Compound	Symmetry	System	Functional	Remark	Result
clean W(110)	-	reaction C2H5S* → C2H5* + S* at a full inhibitor layer of diethyl sulfide (bound by Et2S → C2H5S* + C2H5*; 2.7 per nm²), cell footprint 1.48 nm²	rev-vdW-DF2//r2SCAN+rVV10	r2SCAN+rVV10 missed its lab check on layers' densities and losses; the products may lie far above their lowest places	ΔE_rxn (adsorbed products) -0.79 eV
amorphous In-Zn oxide (In:Zn = 1:2)	-	Zn atom (bonded to 4 O at 1.93 to 2.11 Å), defect-free, quenched sample 2	r2SCAN with semicore states	such values missed their lab check; a learned potential made the glass	C_Q (e²qQ/h) of ⁶⁷Zn 16.2 MHz
TiN(100) from a bare start, with 8.4 N per nm² substituted, each by 3 F	-	removal of one surface atom as TiF4(g), simulation cell with a 0.71 nm² cross-section parallel to the surface	RPBE//r2SCAN+rVV10	not checked against measurements; a rebuilt layer, which a real surface needn't reach; an upper bound	lowest removal energy found among the sites, with any ligands supplied by the surface 0.50 eV
Zr–Ta pair (neutral atoms, isolated)	-	lowest state found, referenced to the free atoms	scalar-relativistic r2SCAN	not checked against measurements	interatomic potential energy U(r) at r = 0.35 Å 9828.3 eV; interatomic potential energy U(r) at r = 0.4 Å 6741.3 eV; interatomic potential energy U(r) at r = 0.45 Å 4737.5 eV; interatomic potential energy U(r) at r = 0.5 Å 3349.0 eV; interatomic potential energy U(r) at r = 0.6 Å 1751.0 eV; interatomic potential energy U(r) at r = 0.7 Å 992.7 eV
Zr–Cd pair (neutral atoms, isolated)	-	head-on impact, CM-frame energies, lowest electronic state obtained	scalar-relativistic MP2	not checked against measurements	r_min at 1 eV 2.328 Å; r_min at 3 eV 2.094 Å; r_min at 10 eV 1.785 Å; r_min at 30 eV 1.488 Å; r_min at 100 eV 1.179 Å; r_min at 300 eV 0.928 Å
hexagonal gallium mononitride	-	O_i, charge -2, atom: O with 3 Ga at 1.89 Å and 3 N at 2.36 to 2.37 Å, part of the defect	HSE06 ΔSCF on r2SCAN geometries	such values missed their lab check	O 1s BE shift referenced to the oxygen-on-nitrogen defect with charge +1 -4.95 eV
amorphous In-Ga-Zn oxide (In:Ga:Zn = 1:2:1)	-	Ga atom (bonded to 4 O; 3.36 Å from the defect) at an O vacancy (charge 0; the missing O was bonded to 1 In and 2 Ga; nearest metals Ga at 1.4 Å, In at 1.7 Å, Ga at 2.9 Å, Zn at 3.3 Å and Ga at 3.4 Å)	r2SCAN meta-GGA	not checked against measurements; a learned potential made the glass; with the core hole its sign may differ	initial-state contribution to the Ga 1s binding energy shift from the average over Ga atoms in the defect-free film -0.15 eV; initial-state gallium 1s core-electron binding energy minus that of the same atom without the defect -0.25 eV
H-passivated Si(001)-2×1, except at the reaction site, with a single Ge atom in the closest non-bonded top-layer site of the same type	-	reaction Si2H6(g) → SiH3* + SiH3* (dissociative adsorption) at the two atoms of one dimer (bare Si and bare Si), cell cross-section 2.36 nm² parallel to the surface	transition-state theory on HSE06-D3(BJ)//r2SCAN+rVV10 with a CCSD(T) cluster correction	r2SCAN+rVV10 missed its lab check on barriers	base-10 logarithm of the per-site rate (s⁻¹, per free site) of barrier crossing from the gas at 1 Torr and 400 °C 0.7; base-10 logarithm of the per-site rate (s⁻¹, per free site) of barrier crossing from the gas at 1 Torr and 600 °C 1.0; base-10 logarithm of the per-site rate (s⁻¹, per free site) of barrier crossing from the gas at 1 Torr and 800 °C 1.2; base-10 logarithm of the per-site rate (s⁻¹, per free site) of barrier crossing from the gas at 1 Torr and 1000 °C 1.3; log10 of the surface reaction rate constant in s⁻¹, starting from the adsorbed state, at 400 °C 8.5; log10 of the surface reaction rate constant in s⁻¹, starting from the adsorbed state, at 600 °C 9.2
bare, unpassivated (-111) surface of the monoclinic polymorph of HfO2	-	surface Hf atom (bonded to 7 O, and to F of the adsorbate; 1.5 Å below the adsorbate-free surface's top heavy atom) beside reacted F2 (split into 2 × F (on Hf)), adsorbate coverage of 0.76 per nm²	r2SCAN ΔSCF on r2SCAN+rVV10 geometries	its lab check passed, but had no case like this; its calibration, in a metal, may not carry over; other products may be lower; less sure for a transition metal in a compound	BE(Hf 4f7/2) relative to E_vac of the surface prior to adsorption (single-line experimental calibration) 21.20 eV
reduced-density amorphous InGaZnO4 (ρ = 4.75 g cm⁻³)	-	In atom (neighbours O at 2.05, 2.07, 2.10, 2.17 and 2.35 Å; nearest metal Zn at 2.91 Å; 4.66 Å from the defect) at interstitial H (charge 0; as H on metal; nearest metals Zn at 1.7 Å, Ga at 2.0 Å, Zn at 3.3 Å, Zn at 3.7 Å and In at 3.7 Å)	LAK on r2SCAN geometries	a learned potential made the glass; the structure isn't a minimum in HSE06; this form is never the stable one in HSE06	atomic s spin population ρ_s in the PAW sphere -0.002 electrons; on-site p spin magnetisation within the PAW radius -0.003 electrons; local d spin magnetization in the PAW sphere 0.002 electrons
electron-attachment-induced PF3 loss from gas-phase RhH(PF3) giving RhH⁻	-	-	ωB97M-V//ωB97X-D3(BJ)	not checked against measurements	thermodynamic energy threshold E_thr at 0 K 1.13 eV
initially bare Rh(100), after adsorbing 27.9 O per nm²	-	reaction 1/2 O2(g) → O(surface), 1.15 nm² cell	RPBE//r2SCAN+rVV10	r2SCAN+rVV10 missed its lab check; a rebuilt layer, which a real surface needn't reach	mean differential reaction energy over the range from zero to this coverage -0.89 eV; average ΔE of reaction over the coverage range from 20.9 per nm² to the present coverage -0.86 eV
reaction AlH2(Me-amd)* → AlH(Me-amd)* + H* on Ru(0001)	-	Me-amd: N,N'-dimethylacetamidinate	rev-vdW-DF2	-	stretched Al-H bond length in the TS geometry (bond breaking) 2.35 Å; imaginary frequency of the transition state (magnitude, rigid slab) 408 cm^-1; Q_ads^TS (Bader, net) 0.70 e; zero-point energy correction to the forward activation energy -0.05 eV
HfOsSi	P-62m, hexagonal	-	RPBE	not checked against measurements; the lattice has imaginary phonons at 295 K in one or more functionals	Sharvin conductance per unit area through the (0001) plane 0.790 ×10¹⁵ S/m²; Sharvin conductance per unit area through the (10-10) plane 0.258 ×10¹⁵ S/m²; Sharvin conductance per unit area through the (11-20) plane 0.255 ×10¹⁵ S/m²; Sharvin conductance per unit area through the (10-11) plane 0.691 ×10¹⁵ S/m²; average Sharvin conductance per unit area over all plane orientations 0.498 ×10¹⁵ S/m²
polar orthorhombic Hf0.5Zr0.5O2 (space group Pca2_1) with 12.5% of the cations replaced by Al and 12.5% by Nb	-	zero stress, one Hf12Zr12Al4Nb4O64 special quasirandom structure (SQS)	r2SCAN+rVV10	-	ρ 7.466 g/cm^3; effective infrared-active mode frequency 293 cm^-1
clean (110)-oriented AlAs surface	-	reaction SiH4(g) → SiH3* + H* (dissociative adsorption; SiH3 goes to the As atom and H to the Al atom) at two bonded surface atoms (bare Al and bare As), calculated in a cell of 1.36 square nanometers	r2SCAN+rVV10	its k-points omit Γ, so the gap may be too wide	position of the slab's highest filled level on the vacuum scale prior to the reaction step -5.81 eV; energy of the slab's lowest unoccupied state relative to the vacuum level before reaction -3.96 eV